Calculations on the Cr$_{C}$ defect in 3C-SiC (Q = +1 e, N$_{unpaired}$ = 3, Cr shifted off the lattice site (quasi-interstitial with adjacent vacancy), free-carrier scattering omitted) with HSE06 (partly with r2SCAN force constants) + T-matrix and Boltzmann transport (remark: the same calculation in r2SCAN missed its lab check on dopants that give free carriers; the defect's scattering is probably a little low; leaves out scattering by the defect's spin or reorientation; may not be converged in the phonon mesh; rough, as it's largely extrapolated to long waves) yield a lattice thermal conductivity at 300 K for a defect concentration of 1 × 10²¹ cm⁻³ of 69.0 W/(m K).
With r²SCAN, we obtain for Ba on Hf's site in monoclinic HfO2 in P21/c (charge -2) a mean QTAIM charge q(Hf) of 2 atoms 3.5 Å from the centre of the defect of 2.63 e, a Bader charge of one O atom 3.5 Å from the defect center of -1.31 e, a mean QTAIM charge q(Hf) of 4 atoms 3.6 Å from the centre of the defect of 2.63 e and a Bader charge of one O atom 4.7 Å from the defect center of -1.33 e.
Calculations on the transition state of the gas-phase reaction RuO4 + Si(NH2)(OSiH3)3 → RuO3(NHSi(OSiH3)3)(OH) (singlet path; second reactant: a molecular model of an amino group on oxide; surface modeled: silicon oxynitride) with ωB97X-D3(BJ) (remark: spin-contaminated) yield a magnitude of the imaginary vibrational frequency of 1400 cm^-1, a sum of Hirshfeld charges on the atoms of the first reactant of 0.03 e and a magnitude of the net spin population on the first reactant's atoms of 0.15.
With r2SCAN + Landauer transport, we obtain for the Σ55 (9-52)[11-2] symmetric tilt grain boundary in bcc Ta (remark: this method missed its lab check; may depend on the cell's size) a specific resistance (resistance × area) of 1.15 fΩ m², a 1 − T̄ (T̄ = mean electron transmission probability) of 66.6 % and an area-normalized Landauer conductance of 0.5783 ×10¹⁵ S/m².
With r2SCAN+rVV10, we obtain for amorphous Si$_3$N$_4$ with 4.3 NH$_2$ and 4.3 NH per nm², with adsorbed ClF$_3$ (coverage 0.86 per nm², reacted: split into FCl (unbound) and 2 × F (on Si), 2 Cl-F bonds opened) (remark: not checked against measurements; one small patch, and a learned potential made the glass; the surface is metastable, as it has a lower form; other products may be lower) a reactive adsorption energy relative to the gas-phase molecule (negative = exothermic) of -4.44 eV.
Calculations on gaseous MoCl2(OH)⁺ (triplet, cation of: dichloro(hydroxo)molybdenum) with ωB97X-D3(BJ) yield a charge on the Mo atom from Hirshfeld population analysis (HPA) of 0.94 e, a q$_{Hirshfeld}$ per Cl atom of 0.01 e, a Hirshfeld charge on the hydroxyl group of 0.05 e, a Mo Hirshfeld spin population of 1.79, a Hirshfeld spin on each Cl of 0.10 and a Hirshfeld fragment spin population ρ$_{spin}$ of the hydroxo ligand of -0.01.
With rev-vdW-DF2, we obtain for CH$_3$CCH adsorbed on the Mo (111) facet a shortest adsorbate-to-substrate C–Mo bond distance of 2.23 Å, a longest intra-adsorbate C-H bond length of 1.13 Å and a length of the longest C-C bond within the adsorbed species of 1.54 Å.
Calculations on an individual Mo atom on the (10-10) surface of Co with RPBE (remark: functionals disagree on its spin) yield a ΔE for adatom–surface atom exchange of -0.217 eV.
Calculations on gas-phase ligand exchange between RhF6 and AlCl3 to form RhClF5 and AlCl2F with PBE0-D3(BJ)//ωB97X-D3(BJ) (remark: not checked against measurements) yield an enthalpy of reaction at 298 K of -57.8 kJ mol⁻¹.
With RPBE, we obtain for B solute at the fcc Rh Σ5 (001) twist boundary (areal solute density 1.38 atoms/nm²) (remark: the same calculation in r2SCAN missed its lab check) an energy change on moving the solute from its most stable bulk Rh site to the most stable segregation site (negative if bound) of -0.84 eV.
With harmonic transition-state theory on optB88-vdW//rev-vdW-DF2, we obtain for *Nb(CO)$_3$ → *Nb(CO)$_2$ + *CO on the Si-terminated (10-12) facet of NbSi$_2$ (remark: the same calculation in rev-vdW-DF2 missed its lab check on barriers) a log10 k$_f$(200 °C) in s⁻¹ of 9.3, a log10 k$_f$(300 °C) in s⁻¹ of 9.8, a log10 k$_f$(400 °C) in s⁻¹ of 10.2 and a lg(k$_{rev}$/s⁻¹) at 300 °C, site-normalised, unit coverages of 9.8.
With RPBE//rev-vdW-DF2, we obtain for the N(CH$_3$)$_2$ adsorbate layer on the mixed Si–Ti termination of C54 TiSi$_2$(131) (axis convention a < b < c) (1.11 nm² of surface per periodic cell) (remark: not checked against measurements) an adlayer energy of formation normalized per adsorbate, 0.9 adsorbates per nm², reference gases CH$_4$, NH$_3$ and H$_2$ of 1.68 eV, an adlayer energy of formation normalized per adsorbate, 1.8 adsorbates per nm², reference gases CH$_4$, NH$_3$ and H$_2$ of 1.70 eV, an adlayer energy of formation normalized per adsorbate, 2.7 adsorbates per nm², reference gases CH$_4$, NH$_3$ and H$_2$ of 1.71 eV, an adlayer energy of formation normalized per adsorbate, 3.6 adsorbates per nm², reference gases CH$_4$, NH$_3$ and H$_2$ of 1.99 eV, an adlayer energy of formation normalized per adsorbate, 4.5 adsorbates per nm², reference gases CH$_4$, NH$_3$ and H$_2$ of 2.26 eV and an adlayer energy of formation normalized per adsorbate, 5.4 adsorbates per nm², reference gases CH$_4$, NH$_3$ and H$_2$ of 2.59 eV.
With transition-state theory on ωB97M-V//r2SCAN+rVV10, we obtain for the etch step (*O)2Si(OH)2 + H3PO4(g) → (*O)Si(OH)2(OPO(OH)2) + *OH (H3PO4 breaking the Si-O back bond; once the site has reacted with 1 H2O) on α-cristobalite SiO2(101) with 4.9 single silanols per nm² (1.63 nm² cell) (remark: r2SCAN+rVV10 missed its lab check on barriers; a higher saddle may lie on the way; the saddle may be that of another motion) a log10 of the gas-surface reaction rate per open site in s⁻¹ at 1 Torr and 600 °C, gas phase as the initial state of -0.6, a base-10 logarithm of the forward rate constant in s⁻¹ at 25 °C, with the adsorbed state as the initial state of -9.4, a base-10 logarithm of the forward rate constant in s⁻¹ at 250 °C, with the adsorbed state as the initial state of -0.3 and a base-10 logarithm of the forward rate constant in s⁻¹ at 600 °C, with the adsorbed state as the initial state of 4.5.
Calculations on the substitutional-interstitial Mg-O pair (Mg on the Cu site) in Cu in Fm-3m (108-site supercell, pair separation 1.90 Å, 4 common host neighbors, O coordinated by 5 Cu) with PBEsol on rescaled r2SCAN geometries (remark: not checked against measurements) yield a binding energy of the complex (positive if association is favoured) of 0.750 eV.
With r²SCAN, we obtain for the Co$_{Ga}$ defect in monoclinic Ga$_2$O$_3$ (ground-state configuration in each charge state) (remark: the spin is unsure; not checked against measurements) a trap level E$_t$ − E$_v$ (0/+1) of 0.60 eV, a pressure coefficient of ε(+1/0) − E$_V$ of 10 meV/GPa and a pressure coefficient of the (+1/0) transition level relative to the conduction band, as depth below the CBM of 35 meV/GPa.
With r²SCAN, we obtain for F migration by the vacancy mechanism in HfSiO4 in I41/amd (path: the lowest for long-range travel, on O's site, paired with a vacancy of O, charge +1) (remark: a rival form or path lies close; not checked against measurements) an activation energy for migration under hydrostatic strain, volume change -1.5% of 4.148 eV, an activation energy for migration under hydrostatic strain, volume change +1.5% of 4.141 eV, a migration energy at -2% biaxial strain in the (001) plane of 4.101 eV, a migration energy at +2% biaxial strain in the (001) plane of 4.040 eV, a lowest migration barrier over all orientations with uniaxial stress along [100] giving -1% strain of 4.175 eV and a lowest migration barrier over all orientations with uniaxial stress along [100] giving +1% strain of 4.151 eV.
With HSE06 on r2SCAN+rVV10 geometries, we obtain for wurtzite Ga$_{0.75}$Sc$_{0.25}$N containing 8.33 at.% boron relative to total cations (zero external stress, single Ga$_{32}$Sc$_{12}$B$_4$N$_{48}$ SQS cell, concerted ferroelectric switching via layered hexagonal geometry) (remark: not checked against measurements) a polarization reversal barrier of 261.4 meV per formula unit.
Calculations on the breakdown of surface-bound Al(CH$_3$)$_3$ to adsorbed Al(CH$_3$)$_2$ and CH$_3$ fragments on Al-terminated θ-CuAl$_2$(001) already covered by 1.6 × 10¹⁴ acac ligands/cm² (1.83 nm² cell, acac: acetylacetonate) with rev-vdW-DF2 (remark: this method missed its lab check on clean surfaces' barriers; it binds differently on the clean surface; the clean surface's cell may differ in width) yield a ΔΔE_TS (covered − clean, each vs. gas phase) of 0.12 eV.
With detailed balance with unit sticking on r2SCAN+rVV10//rev-vdW-DF2, we obtain for CH$_3$I on Al/Rh-terminated RhAl(110) (remark: the same calculation in rev-vdW-DF2 missed its lab check on binding energies) a log10(k$_{des}$/s⁻¹) at 200 °C of 4.7, a log10(k$_{des}$/s⁻¹) at 300 °C of 6.4 and a log10(k$_{des}$/s⁻¹) at 400 °C of 7.6.
Calculations on the gas-phase dissociation GeMe3(NHMe) → GeMe3 + NHMe with B2GP-PLYP-D3(BJ)//ωB97X-D3(BJ) (remark: not checked against measurements) yield a 0 K bond dissociation energy of 3.51 eV.
With harmonic transition-state theory on rev-vdW-DF2, we obtain for Al–F bond cleavage in Al(N(CH$_3$)$_2$)F* to give Al(N(CH$_3$)$_2$)* and F* on Al-terminated RuAl(100) (remark: this method missed its lab check on barriers) a log10 k$_f$(200 °C) in s⁻¹ of 5.0, a log10 k$_f$(300 °C) in s⁻¹ of 6.5, a log10 k$_f$(400 °C) in s⁻¹ of 7.5 and a lg(k$_{rev}$/s⁻¹) at 300 °C, site-normalised, unit coverages of 8.7.
With r2SCAN with a full core hole, we obtain for an O atom (neighbours Ga at 1.82 Å (which has 4 O), Ga at 1.86 Å (4 O), In at 2.06 Å (6 O)) in InGaZnO$_4$ (amorphous) (non-defective cell, melt-quench realization 3, spectrum broadened by 1 eV, photon energies calibrated using the experimental ZnO peak) (remark: not checked against measurements; a learned potential made the glass) an oxygen K-edge photoabsorption cross section at peak 1 of 2 of 1.15 Mb and an O K-edge XANES peak height (absolute cross section, 2nd of 2 peaks) of 0.39 Mb.
Calculations on the band of the Si-O stretch of OH bonded to Hf and Si (one mode per cell) at the reacting site after the step O-H* + HfCl4 → O-HfCl3* + HCl on silicon (100)-(2×1) surface with one OH group and one hydrogen atom per dimer and the groups lined up on one side of the row (cell covering 1.2 square nanometres) with rev-vdW-DF2 (remark: the product may have lower forms) yield a harmonic normal-mode frequency of 686 cm^-1.
With one-shot HSE06 on r2SCAN+rVV10 orbitals and geometries, we obtain for a free-standing (001) film of 6 cation layers cut from monoclinic (P21/c) HfO2 (2×1 cell, bare, doped with 2 Y for Hf and 1 O vacancy per 53 Å² cell, dopants in the middle layers) (remark: not checked against measurements; the doped film is only metastable; the k-mesh can miss a band edge) an IP (surface with the higher vacuum level) of 8.18 eV, an ionisation energy I measured to the lower of the slab's two vacuum levels of 8.03 eV, an electron affinity E$_{ea}$ of the termination with the higher vacuum energy of 3.13 eV, a depth of the conduction band minimum below the lower of the two surface vacuum levels of 2.98 eV and a calculated VBM–CBM gap (counting any surface states) of 5.05 eV.